Calculated properties

HSE06-D3(BJ)//r2SCAN+rVV10 gives the reaction [C5H9O2]* + Ru(EtCp)2 → EtCp* + [C5H9O2]Ru(EtCp) (Ru(EtCp)2 = bis(ethylcyclopentadienyl)ruthenium) at a full inhibitor layer of pivalic acid (bound by tBuCOOH + NH2* → C5H9O2* + NH3; 3.4 per nm²) on amorphous Si3N4 with surface densities of 4.3 NH2 and 4.3 NH per nm² (A = 1.16 nm² per cell) (remark: not checked against measurements; from a constrained structure, not a true saddle; its edge-sharing tetrahedra may be unusually reactive; one patch of a glass that a learned potential made; other bonds change too; the slab has a lower form) a transition-state energy (relative to the separated reactants) of 9.24 eV and an activation barrier (from the adsorbed state) of 9.87 eV.